First-principles data

According to r2SCAN, rhombohedral Zr5C3As2 in R-3m has an unscreened Drude ħω_p of 3.98 eV, a smallest eigenvalue of the unscreened plasma frequency tensor of 1.88 eV, an energy of the lowest-lying plasmon of 19.49 eV, an opaque-surface solar absorptance α_sol of 52 %, a fraction of daylight transmitted by a 10-nm-thick film of 25 % and a hyperbolic spectral bandwidth Δ(ħω) of 0.37 eV. At the r2SCAN level, Ru2TaSn in I4/mmm shows an unscreened Drude ħω_p of 4.07 eV, a smallest eigenvalue of the unscreened plasma frequency tensor of 1.70 eV, an energy of the lowest-lying plasmon of 21.13 eV, an opaque-surface solar absorptance α_sol of 47 %, a fraction of daylight transmitted by a 10-nm-thick film of 16 % and a hyperbolic spectral bandwidth Δ(ħω) of 0.79 eV. According to r2SCAN, orthorhombic LaScNi2Si4 in Amm2 has an unscreened Drude ħω_p of 4.35 eV, a smallest eigenvalue of the unscreened plasma frequency tensor of 3.43 eV, an energy of the lowest-lying plasmon of 15.99 eV, an opaque-surface solar absorptance α_sol of 46 %, a fraction of daylight transmitted by a 10-nm-thick film of 25 % and a hyperbolic spectral bandwidth Δ(ħω) of 0.00 eV. At the r2SCAN level, rhombohedral Ba2Au6AlBi in R-3m shows an unscreened Drude ħω_p of 3.20 eV, a smallest eigenvalue of the unscreened plasma frequency tensor of 2.99 eV, an energy of the lowest-lying plasmon of 9.49 eV, a plasmonic FOM (−Re ε/Im ε) at 633 nm of 0.25, an opaque-surface solar absorptance α_sol of 40 % and a fraction of daylight transmitted by a 10-nm-thick film of 27 %. At the r2SCAN level, tetragonal Ti2Rh9Pd in P4/mmm shows an unscreened Drude ħω_p of 4.84 eV, a smallest eigenvalue of the unscreened plasma frequency tensor of 3.63 eV, an energy of the lowest-lying plasmon of 9.28 eV, a plasmonic FOM (−Re ε/Im ε) at 633 nm of 0.33, an opaque-surface solar absorptance α_sol of 27 % and a fraction of daylight transmitted by a 10-nm-thick film of 10 %. At the r2SCAN level, tetragonal La2Rh3AgSb4 in P-4m2 shows an unscreened Drude ħω_p of 3.79 eV, a smallest eigenvalue of the unscreened plasma frequency tensor of 2.39 eV, an energy of the lowest-lying plasmon of 14.68 eV, an opaque-surface solar absorptance α_sol of 49 %, a fraction of daylight transmitted by a 10-nm-thick film of 33 % and a hyperbolic spectral bandwidth Δ(ħω) of 0.00 eV. According to r2SCAN, tetragonal BaPt3Si in P4mm has an unscreened Drude ħω_p of 3.37 eV, a plasmonic FOM (−Re ε/Im ε) at 633 nm of 0.02, an opaque-surface solar absorptance α_sol of 44 %, a fraction of daylight transmitted by a 10-nm-thick film of 24 % and a mean ε2 over 800–2500 nm (interband only, no Drude term) of 33. At the r2SCAN level, monoclinic Mg2CuSn in P2_1/m shows an unscreened Drude ħω_p of 5.47 eV, a smallest eigenvalue of the unscreened plasma frequency tensor of 3.93 eV, an energy of the lowest-lying plasmon of 12.89 eV, a plasmonic FOM (−Re ε/Im ε) at 633 nm of 0.11, an opaque-surface solar absorptance α_sol of 32 % and a fraction of daylight transmitted by a 10-nm-thick film of 16 %. At the r2SCAN level, trigonal Sr3GaTi2O9 in P-3m1 shows an unscreened Drude ħω_p of 1.86 eV, an energy of the lowest-lying plasmon of 1.03 eV, an optical transparency window width ΔE above the plasmon of 2.61 eV, an opaque-surface solar absorptance α_sol of 82 %, a fraction of daylight transmitted by a 10-nm-thick film of 96 % and a hyperbolic spectral bandwidth Δ(ħω) of 0.00 eV. At the r2SCAN level, Ca3Ir3Ge8 in C2/m shows an unscreened Drude ħω_p of 2.61 eV, a smallest eigenvalue of the unscreened plasma frequency tensor of 2.28 eV, an energy of the lowest-lying plasmon of 17.09 eV, a plasmonic FOM (−Re ε/Im ε) at 633 nm of 0.03, an opaque-surface solar absorptance α_sol of 41 % and a fraction of daylight transmitted by a 10-nm-thick film of 23 %. According to r2SCAN, monoclinic HfRuGa2 in P2_1/m has an unscreened Drude ħω_p of 3.85 eV, a smallest eigenvalue of the unscreened plasma frequency tensor of 2.70 eV, an energy of the lowest-lying plasmon of 18.31 eV, an opaque-surface solar absorptance α_sol of 45 %, a fraction of daylight transmitted by a 10-nm-thick film of 23 % and a hyperbolic spectral bandwidth Δ(ħω) of 0.00 eV. According to r2SCAN, tetragonal Ag12Al3Sn in P4/mmm has an unscreened Drude ħω_p of 7.48 eV, a smallest eigenvalue of the unscreened plasma frequency tensor of 7.06 eV, a plasmonic FOM (−Re ε/Im ε) at 633 nm of 2.0, an opaque-surface solar absorptance α_sol of 19 %, a fraction of daylight transmitted by a 10-nm-thick film of 38 % and a hyperbolic spectral bandwidth Δ(ħω) of 0.00 eV.